Computed values

Au4 Ca2 Cu1 Ga3 (space group P-4m2, No. 115) was studied in r2SCAN, where its distance between the nearest gold and gallium atoms equals 2.49 angstrom, its distance between the nearest copper and gold atoms equals 2.58 angstrom and its distance between the nearest calcium and gold atoms equals 3.32 angstrom.
Sr4Bi2N (space group I4/mmm) was studied in r2SCAN+rVV10, where its distance between the nearest strontium and nitrogen atoms equals 2.55 angstrom and its distance between the nearest strontium and bismuth atoms equals 3.42 angstrom.
Au1 Ba1 Mg11 (space group C2/m, No. 12) was studied in r2SCAN, where its distance between the nearest magnesium and gold atoms equals 2.84 angstrom, its Mg–Mg nearest-neighbor distance equals 2.88 angstrom and its distance between the nearest barium and magnesium atoms equals 3.68 angstrom.
Cs3 F9 Rh2 (space group P6<sub>3</sub>/mmc, No. 194) was studied in r2SCAN, where its distance between the nearest rhodium and fluorine atoms equals 1.94 angstrom and its distance between the nearest cesium and fluorine atoms equals 3.13 angstrom.
Br2 F6 K3 Os1 (space group C2/m, No. 12) was studied in r2SCAN, where its distance between the nearest osmium and fluorine atoms equals 1.89 angstrom, its distance between the nearest potassium and fluorine atoms equals 2.81 angstrom and its distance between the nearest potassium and bromine atoms equals 3.12 angstrom.
Within r2SCAN, F1 H3 K4 (space group Pm-3m, No. 221) is found to have a distance between the nearest potassium and fluorine atoms of 2.77 angstrom and a distance between the nearest potassium and hydrogen atoms of 2.77 angstrom.
Within r2SCAN, Bi1 Ge1 La1 O5 (space group Pbca, No. 61) is found to have a distance between the nearest germanium and oxygen atoms of 1.75 angstrom, a distance between the nearest bismuth and oxygen atoms of 2.13 angstrom and a distance between the nearest lanthanum and oxygen atoms of 2.45 angstrom.
As3 Sc2 Zr1 (space group Pnma, No. 62) was studied in r2SCAN, where its distance between the nearest scandium and arsenic atoms equals 2.72 angstrom and its distance between the nearest zirconium and arsenic atoms equals 2.72 angstrom.
Within r2SCAN, EuAl<sub>3</sub>CmO<sub>7</sub> (space group Cmm2, No. 35) is found to have a distance between the nearest aluminum and oxygen atoms of 1.73 angstrom, a shortest Cm–O bond length of 2.34 angstrom and a distance between the nearest europium and oxygen atoms of 2.53 angstrom.
Ag2 La1 Zn9 (space group R-3m, No. 166) was studied in r2SCAN, where its Zn–Zn nearest-neighbor distance equals 2.50 angstrom, its distance between the nearest silver and zinc atoms equals 2.89 angstrom and its distance between the nearest lanthanum and zinc atoms equals 3.02 angstrom.
Within r2SCAN, Am1 Cu1 O1 Te1 (space group P4/nmm, No. 129) is found to have a distance between the nearest americium and oxygen atoms of 2.34 angstrom and a distance between the nearest copper and tellurium atoms of 2.63 angstrom.
Within r2SCAN+rVV10, Br1 Cl1 Hg2 Se1 (space group C2/m, No. 12) is found to have a distance between the nearest mercury and chlorine atoms of 2.38 angstrom, a distance between the nearest mercury and selenium atoms of 2.46 angstrom and a distance between the nearest mercury and bromine atoms of 2.65 angstrom.
Within r2SCAN, Ba3 La1 O12 V3 (space group Cm, No. 8) is found to have a distance between the nearest vanadium and oxygen atoms of 1.67 angstrom, a distance between the nearest lanthanum and oxygen atoms of 2.34 angstrom and a distance between the nearest barium and oxygen atoms of 2.53 angstrom.
Within r2SCAN, Ag2 Mg8 Pt1 (space group C2/m, No. 12) is found to have a distance between the nearest magnesium and platinum atoms of 2.66 angstrom and a distance between the nearest magnesium and silver atoms of 2.81 angstrom.
As1 Cs2 H1 (space group Cmcm, No. 63) was studied in r2SCAN+rVV10, where its distance between the nearest arsenic and hydrogen atoms equals 1.54 angstrom and its distance between the nearest cesium and hydrogen atoms equals 3.17 angstrom.
Ac1 Pt2 Th1 (space group R-3m, No. 166) was studied in r2SCAN, where its distance between the nearest thorium and platinum atoms equals 2.94 angstrom and its distance between the nearest actinium and platinum atoms equals 3.12 angstrom.
Within r2SCAN+rVV10, Mo2 P7 Sr5 (space group P-1, No. 2) is found to have a distance between the nearest molybdenum and phosphorus atoms of 2.26 angstrom and a distance between the nearest strontium and phosphorus atoms of 2.97 angstrom.
Within r2SCAN+rVV10, C<sub>7</sub>H<sub>6</sub>CuMo<sub>2</sub>N<sub>4</sub>O<sub>7</sub> (space group P-1, No. 2) is found to have a distance between the nearest nitrogen and hydrogen atoms of 1.07 angstrom, a distance between the nearest carbon and hydrogen atoms of 1.08 angstrom, a distance between the nearest carbon and nitrogen atoms of 1.33 angstrom, a N–N nearest-neighbor distance of 1.33 angstrom, a distance between the nearest oxygen and hydrogen atoms of 1.56 angstrom and a distance between the nearest molybdenum and oxygen atoms of 1.71 angstrom.
Within r2SCAN, Ge1 Pd6 Y1 (space group P4/mmm, No. 123) is found to have a distance between the nearest palladium and germanium atoms of 2.71 angstrom, a Pd–Pd nearest-neighbor distance of 2.71 angstrom and a distance between the nearest yttrium and palladium atoms of 2.86 angstrom.
Within r2SCAN, Pr2B5 (space group C2/c) is found to have a B–B nearest-neighbor distance of 1.60 angstrom and a distance between the nearest praseodymium and boron atoms of 2.71 angstrom.
CsIn3 (space group I-4m2) was studied in r2SCAN, where its In–In nearest-neighbor distance equals 2.80 angstrom, its distance between the nearest cesium and indium atoms equals 4.02 angstrom and its Cs–Cs nearest-neighbor distance equals 4.16 angstrom.
Ag3 Au4 In1 (space group I4/mmm, No. 139) was studied in r2SCAN, where its distance between the nearest silver and gold atoms equals 2.89 angstrom and its distance between the nearest gold and indium atoms equals 2.94 angstrom.
Ca2 Mn1 Np1 O6 (space group R-3, No. 148) was studied in r2SCAN+U, where its distance between the nearest neptunium and oxygen atoms equals 2.08 angstrom, its distance between the nearest manganese and oxygen atoms equals 2.13 angstrom and its distance between the nearest calcium and oxygen atoms equals 2.32 angstrom.
Co1 Nb1 Si1 (space group Pnma, No. 62) was studied in r2SCAN, where its distance between the nearest cobalt and silicon atoms equals 2.27 angstrom and its distance between the nearest niobium and silicon atoms equals 2.62 angstrom.